DFT results

r2SCAN run on trigonal IrCrSrO₆ [P312, no. 149] finished: largest spin moment within a sphere = 1.55 μB
r2SCAN run on trigonal SnPd₃Sc₂ [P3̄m1, no. 164] finished: states at the Fermi level = 0.48 per eV per atom
r2SCAN run on YIr4In [F-43m] finished: permittivity at 633 nm (ε1) = -9.4, permittivity at 633 nm (ε2) = 52
r2SCAN run on monoclinic CoMn₃B₄ [Pm, no. 6] finished: calculated band gap = 0.00 eV